DFT results

HfNbSe2Te2 (P-3m1, No. 164) was studied in HSE06+D3(BJ), where its formation energy equals -0.9 eV/atom.